Calculated properties

BaSrTe2 (R3m), (11-20) surface, 4.7 Å film by HISS => electron affinity 2.15 eV